First-principles data

amorphous In-Ga-O with In:Ga = 1:1, H on metal at an O vacancy holding one H (charge +1) by LAK on r2SCAN geometries (remark: such values missed their lab check, which had only other elements; a learned potential made the glass; some sites aren't minima in HSE06; some sites include a lasting rearrangement of the glass) -> absolute ²H quadrupole coupling constant C_Q, averaged over 24 sites 0.068 MHz, unsigned quadrupolar coupling C_Q of the ²H nucleus, lowest value among 24 sites 0.040 MHz, max abs(C_Q) for ²H over 24 sites 0.101 MHz, site-to-site variation in the absolute ²H quadrupole coupling constant C_Q (1σ, 24 sites) 0.017 MHz, size of the quadrupole coupling C_Q of ²H, mean over the 3 sites where it's bonded to 2 Ga 0.067 MHz, size of the quadrupole coupling C_Q of ²H, mean over the 5 sites where it's bonded to 2 In 0.058 MHz
amorphous multicomponent oxide with In, Ga and Zn cations in a mole ratio of 2:1:2, H on metal at an O vacancy holding two H (charge 0) by r2SCAN meta-GGA (remark: such values missed their lab check, which had only other elements; a learned potential made the glass; some sites include a lasting rearrangement of the glass) -> absolute ²H quadrupole coupling constant C_Q, averaged over 14 sites 0.060 MHz, unsigned quadrupolar coupling C_Q of the ²H nucleus, lowest value among 14 sites 0.027 MHz, max abs(C_Q) for ²H over 14 sites 0.087 MHz, site-to-site variation in the absolute ²H quadrupole coupling constant C_Q (1σ, 14 sites) 0.016 MHz
amorphous multicomponent oxide with In, Ga and Zn cations in a mole ratio of 3:2:1, H on metal at an O vacancy holding two H (charge 0) by HSE06 on r2SCAN geometries (remark: such values missed their lab check, which had only other elements; a learned potential made the glass; some sites include a lasting rearrangement of the glass) -> absolute ²H quadrupole coupling constant C_Q, averaged over 16 sites 0.073 MHz, unsigned quadrupolar coupling C_Q of the ²H nucleus, lowest value among 16 sites 0.048 MHz, max abs(C_Q) for ²H over 16 sites 0.109 MHz, site-to-site variation in the absolute ²H quadrupole coupling constant C_Q (1σ, 16 sites) 0.015 MHz, ²H NQCC magnitude abs(C_Q), averaged over the 3 sites where it is bonded to 1 Ga and 1 Zn 0.083 MHz, ²H NQCC magnitude abs(C_Q), averaged over the 6 sites where it is bonded to 1 In and 1 Ga 0.068 MHz
amorphous Ga-Zn oxide (Ga:Zn = 1:5), H on metal at an O vacancy holding one H (charge -1; with two electrons trapped on metals) by HSE06 on r2SCAN geometries (remark: such values missed their lab check, which had only other elements; a learned potential made the glass; some sites may ionize in a larger cell; some sites aren't minima in HSE06; most sites are probably less stable than at charge +1) -> absolute ²H quadrupole coupling constant C_Q, averaged over 25 sites 0.056 MHz, unsigned quadrupolar coupling C_Q of the ²H nucleus, lowest value among 25 sites 0.031 MHz, max abs(C_Q) for ²H over 25 sites 0.098 MHz, site-to-site variation in the absolute ²H quadrupole coupling constant C_Q (1σ, 25 sites) 0.017 MHz, ²H NQCC magnitude abs(C_Q), averaged over the 5 sites where it is bonded to 1 Ga and 1 Zn 0.072 MHz, size of the quadrupole coupling C_Q of ²H, mean over the 12 sites where it's bonded to 2 Zn 0.057 MHz
amorphous In-Ga oxide (In:Ga = 1:2), H on metal at an O vacancy holding one H (charge +1) by r2SCAN meta-GGA (remark: such values missed their lab check, which had only other elements; a learned potential made the glass; some sites aren't minima in HSE06; some sites include a lasting rearrangement of the glass) -> absolute ²H quadrupole coupling constant C_Q, averaged over 24 sites 0.069 MHz, unsigned quadrupolar coupling C_Q of the ²H nucleus, lowest value among 24 sites 0.040 MHz, max abs(C_Q) for ²H over 24 sites 0.097 MHz, site-to-site variation in the absolute ²H quadrupole coupling constant C_Q (1σ, 24 sites) 0.016 MHz, size of the quadrupole coupling C_Q of ²H, mean over the 5 sites where it's bonded to 1 Ga 0.077 MHz, size of the quadrupole coupling C_Q of ²H, mean over the 6 sites where it's bonded to 2 Ga 0.070 MHz
amorphous multicomponent oxide with In, Ga and Zn cations in a mole ratio of 2:3:1, H on metal at an O vacancy holding one H (charge -1; with two electrons trapped on metals) by HSE06 on r2SCAN geometries (remark: such values missed their lab check, which had only other elements; a learned potential made the glass; some sites may ionize in a larger cell; some sites aren't minima in HSE06; some sites include a lasting rearrangement of the glass; most sites are probably less stable than at charge +1) -> ²H NQCC magnitude abs(C_Q), averaged over the 11 sites where it is bonded to 1 In and 1 Ga 0.069 MHz, ²H NQCC magnitude abs(C_Q), averaged over the 3 sites where it is bonded to 1 In and 1 Zn 0.045 MHz
amorphous Ga-Zn oxide (Ga:Zn = 1:2), hydroxyl's H at an O vacancy holding two H (charge +2) by r2SCAN meta-GGA (remark: such values missed their lab check, which had only other elements; a learned potential made the glass; some sites include a lasting rearrangement of the glass) -> absolute ²H quadrupole coupling constant C_Q, averaged over 7 sites 0.229 MHz, unsigned quadrupolar coupling C_Q of the ²H nucleus, lowest value among 7 sites 0.152 MHz, max abs(C_Q) for ²H over 7 sites 0.288 MHz, site-to-site variation in the absolute ²H quadrupole coupling constant C_Q (1σ, 7 sites) 0.058 MHz
amorphous In-Zn-O with In:Zn = 5:1, H on metal at an O vacancy holding two H (charge 0) by HSE06 on r2SCAN geometries (remark: such values missed their lab check, which had only other elements; a learned potential made the glass; some sites aren't minima in HSE06; some sites include a lasting rearrangement of the glass) -> absolute ²H quadrupole coupling constant C_Q, averaged over 16 sites 0.052 MHz, unsigned quadrupolar coupling C_Q of the ²H nucleus, lowest value among 16 sites 0.026 MHz, max abs(C_Q) for ²H over 16 sites 0.076 MHz, site-to-site variation in the absolute ²H quadrupole coupling constant C_Q (1σ, 16 sites) 0.015 MHz, size of the quadrupole coupling C_Q of ²H, mean over the 6 sites where it's bonded to 2 In 0.066 MHz, size of the quadrupole coupling C_Q of ²H, mean over the 3 sites where it's bonded to 3 In 0.042 MHz
amorphous Ga-Zn-O with Ga:Zn = 1:1, hydroxyl's H at interstitial H (charge +1) by LAK on r2SCAN geometries (remark: such values missed their lab check, which had only other elements; a learned potential made the glass; some sites include a lasting rearrangement of the glass) -> absolute ²H quadrupole coupling constant C_Q, averaged over 32 sites 0.230 MHz, unsigned quadrupolar coupling C_Q of the ²H nucleus, lowest value among 32 sites 0.116 MHz, max abs(C_Q) for ²H over 32 sites 0.306 MHz, site-to-site variation in the absolute ²H quadrupole coupling constant C_Q (1σ, 32 sites) 0.050 MHz, magnitude of the ²H quadrupole coupling constant C_Q (e²qQ/h), mean of 6 sites whose O bonds to 2 Ga 0.198 MHz, mean magnitude of the ²H quadrupolar coupling constant C_Q over the 12 sites whose O is bonded to 1 Ga and 1 Zn 0.245 MHz
InGaZnO4 (amorphous, low density, 5.53 g/cm³), H on metal at interstitial H (charge -1) by r2SCAN meta-GGA (remark: such values missed their lab check, which had only other elements; a learned potential made the glass; some sites include a lasting rearrangement of the glass; most sites probably have a lower form) -> absolute ²H quadrupole coupling constant C_Q, averaged over 32 sites 0.058 MHz, unsigned quadrupolar coupling C_Q of the ²H nucleus, lowest value among 32 sites 0.028 MHz, max abs(C_Q) for ²H over 32 sites 0.086 MHz, site-to-site variation in the absolute ²H quadrupole coupling constant C_Q (1σ, 32 sites) 0.017 MHz, size of the quadrupole coupling C_Q of ²H, mean over the 4 sites where it's bonded to 1 Ga 0.082 MHz